crystal  case  method  remark  mean bond length ⟨r⟩ of the stretching bonds [Å]
(101)-oriented alpha-cristobalite SiO₂ with 4.9 Q3 Si-OH surface sites per nm²  band of the O-H stretch of weakly hydrogen-bonded OH bonded to Si (the lower in wavenumber of 2 such; one mode per cell) at the reacting site after the step O-H* + HfBr4 → O-HfBr3* + HBr, lateral cell size 1.6 nm²  rev-vdW-DF2  the product may have lower forms  0.981
otherwise hydrogen-saturated 2×1 silicon (001) surface  band of the antisymmetric Si-H stretch of SiH3 bonded to Ge (2 modes per cell) at the reacting site after the step SiH4(g) → SiH3* + H* (at the two atoms of one dimer (bare Si and bare Ge)), lateral cell size 2.4 nm²  GGA-PBEsol  the product may have lower forms  1.499
(0001) face of beta-Si₃N₄ carrying 6.0 NH₂ sites and 6.0 NH sites per nm²  band of the N-H stretch of weakly hydrogen-bonded NH bonded to two Si (one mode per cell) at the reacting site before the step N-H* + Hf(NEtMe)4 → N-Hf(NEtMe)3* + HNEtMe, lateral cell size 1.5 nm²  GGA-PBEsol  -  1.040